First-principles data

1. clean Pd(111), Cl atom (bonded to 3 Pd of the surface) of reacted HCl (split into Cl (on Pd) and H (on Pd)), adsorption density 0.95 nm⁻²: r2SCAN+rVV10 (remark: other products may be lower) shortest bond length Cl-Pd (to the surface) 2.39 Å, longest bond length Cl-Pd (to the surface) 2.51 Å, height above the adsorbate-free surface's top heavy atom 1.8 Å